First-principles data

Q: What does PET-OMAD-S (machine-learned potential) give for rhombohedral Hg2Cd3Se5 in R3m (remark: without LO-TO splitting)?
A: The highest optical phonon frequency at Γ is 191 cm-1.

Task: estimate the DFT-r2SCAN result for tetragonal PbSr4TeSe4 in I4/m (remark: without LO-TO splitting).
Answer: highest optical phonon frequency at Γ 150 cm-1

Task: estimate the DFT-r2SCAN result for rhombohedral Sb3Se2 in R-3m (remark: without LO-TO splitting).
Answer: highest optical phonon frequency at Γ 184 cm-1

Task: estimate the DFT-r2SCAN result for tetragonal Hg2Cd3Te5 in I-4m2 (remark: without LO-TO splitting).
Answer: highest optical phonon frequency at Γ 155 cm-1